Calculated properties

At the r²SCAN+rVV10 level, the etch step CH3F(g) → CH3 (on 1 S) + F (on 1 Zn) (CH3F breaking its C-F bond) on clean zincblende ZnS(110) (A = 1.22 nm² per surface cell) shows a Bader charge of the reacting Zn at the TS of 1.08 e, a Bader charge of the reacting S at the TS of -0.82 e, a Bader charge of the reacting C at the TS of 0.14 e and a Bader charge of the reacting F at the TS of -0.68 e.